compound, space group, system, functional, remark, highest zone-center phonon [cm-1]
C4H12Br4CuN2, "C2/c, #15", pressurized to 6 GPa, rVV10, without LO-TO splitting, 3143
V8Ag, I4/mmm, -, PET-MAD-S 1.6 (machine-learned potential), without LO-TO splitting, 292
AlTi3Cu3Co, "C222, #21", -, EAM (force field), without LO-TO splitting, 342
Ag2KAsO4, "I222, #23", -, DFT-PBEsol, without LO-TO splitting, 736
Ti2FeIr, P4/mmm, -, DFT-PBEsol, without LO-TO splitting, 358
CaRh3Sn2, P6/mmm, -, DFT (LDA), without LO-TO splitting, 273
CrW2TiN2, "P4mm, #99", -, MACE-MPA-0 (machine-learned potential), without LO-TO splitting, 554
C16H15, "P-1, #2", pressurized to 2 GPa, rVV10, without LO-TO splitting, 3135
WTiCN, "R3m, #160", -, SevenNet-0 (machine-learned potential), doubtful: it relaxed to a cell whose proportions differ from the given one's by over 8%; without LO-TO splitting, 602
ZnCu2SiSe2Te2, "C2, #5", -, DFT-PBEsol, without LO-TO splitting, 375
Ba2BiTaO6, Amm2, -, MACE-MPA-0+D3(BJ) (machine-learned potential), without LO-TO splitting, 753
SrB6, "Pm-3m, #221", under uniaxial strain of -1.5% in the [110] direction, DFT-PBEsol, without LO-TO splitting, 1237
YZrN2, P4/mmm, -, AM05, without LO-TO splitting, 518
PdTiSc2, "P4/mmm, #123", -, DFT-PBEsol, without LO-TO splitting, 241
Cd3PdPt2LaCa2, "Amm2, #38", -, DFT (r2SCAN), without LO-TO splitting, 188
Ta3Si5Ge, "C2, #5", -, PET-MAD-S 1.6 (machine-learned potential), without LO-TO splitting, 391
TiMoPdSi3, Amm2, -, MACE-MPA-0 (machine-learned potential), without LO-TO splitting, 307
Cd2Sn4STe5, "P3m1, #156", -, MACE-MPA-0 (machine-learned potential), without LO-TO splitting, 164
TiNb3C2N2, "P3m1, #156", -, PET-OMat-S (machine-learned potential), without LO-TO splitting, 706
Al2Ga3Ti3, "Pmmm, #47", -, DFT-PBEsol, without LO-TO splitting, 330
BiBa4Te2I, "I4/mmm, #139", -, DFT-PBEsol, without LO-TO splitting, 103
ZnSiO3, "Ibam, #72", under uniaxial strain of +2% in the [001] direction, DFT-PBEsol, without LO-TO splitting, 1067
Cu4W, "I4/m, #87", -, PET-OMat-S (machine-learned potential), without LO-TO splitting, 235
RbReO4, I41/a, -, DFT-PBEsol, without LO-TO splitting, 980